Within PET-MAD-S 1.6 (machine-learned potential), Cs4Au4I3Br9 in Amm2 is found to have a bulk modulus of 15 GPa.
Within HSE06 hybrid DFT, Ti5Si3O in No. 193 is found to have a bulk modulus of 181 GPa.
Within SevenNet-l3i5 (machine-learned potential), SnMgK2Te4 in No. 121 is found to have a bulk modulus of 17 GPa.
Within PET-MAD-S 1.6 (machine-learned potential), Y3PdAg2 in P4/mmm is found to have a bulk modulus of 70 GPa.